Compound	Space group	System	Method	Result	experiment
K₂H₆CoP₂O₈	C2/m	-	HSE06	calculated largest gap near EF 4.881 eV; calculated energy separation between the highest filled and lowest empty states 4.881 eV; maximum atom-resolved spin moment 2.725 μ_B	-
hafnium oxide	P4₂/nmc	hafnium-site rhodium, 1 in 8	HSE06	calculated largest gap near EF 2.502 eV; calculated energy separation between the highest filled and lowest empty states 2.502 eV; net μ_spin per cell 1 μ_B; maximum atom-resolved spin moment 0.728 μ_B	HfO2 (phase not stated): band gap = 6.0 eV (gate dielectric)